{"formula": "amorphous In-Ga oxide (In:Ga = 2:1)", "case": "O atom (bonded to 2 In and 1 Ga at 1.94 to 2.15 Å), defect-free, quenched sample 7", "xc": "HSE06 on r²SCAN geometries", "remark": "such values missed their lab check; a learned potential made the glass", "¹⁷O C_Q [MHz]": -2.92}